DFT results

| Crystal | Space group | Method | Remark | Result |
|---|---|---|---|---|
| MoAuZn | P4mm, no. 99 | PET-OMAD-S (machine-learned potential) | - | bulk modulus B0 174 GPa |
| Hg2SnSiAs4 | I-4, no. 82 | TASK | doubtful: so small a gap may close between the k-points | theoretical E_gap 0.0 eV |